First-principles data

delafossite PdCrO2 / r2SCAN, Reuss's bound, as under hydrostatic pressure / bulk elastic modulus: 179 GPa